ScBAs₂ [P3m1, No. 156]; GGA-PBEsol; density of states at the Fermi level 0.651 states/eV per atom; mean Fermi velocity 2.566 10⁵ m/s
rock-salt TiN, at 12 GPa; LDA; density of states at the Fermi level 0.377 states/eV per atom; mean Fermi velocity 7.786 10⁵ m/s
ordered W₀.₅Mo₀.₅Te₂, 2D sheet, +2% uniaxial strain along a shortest lattice vector, other dimensions held; GGA-PBEsol; density of states at the Fermi level 0.144 states/eV per atom; energy relative to the unstrained cell 3.577 meV/atom; uniaxial stress, positive in tension 1.600 N/m
Au-Ag compound Au₇Ag [Pmmm, No. 47], +0.75% uniaxial strain along [001]; PBE+D3(BJ)+SOC; density of states at the Fermi level 0.322 states/eV per atom
TlAl7 [R-3m]; LDA; density of states at the Fermi level 0.432 states/eV per atom
TiS2 [Fm-3m], at 4 GPa; LDA; density of states at the Fermi level 1.171 states/eV per atom; mean Fermi velocity 2.425 10⁵ m/s
Cu [Fm-3m]; LDA; density of states at the Fermi level 0.290 states/eV per atom; mean Fermi velocity 11.11 10⁵ m/s
Ag-Al compound AgAl [Pmmn, No. 59]; GGA-PBEsol; density of states at the Fermi level 0.230 states/eV per atom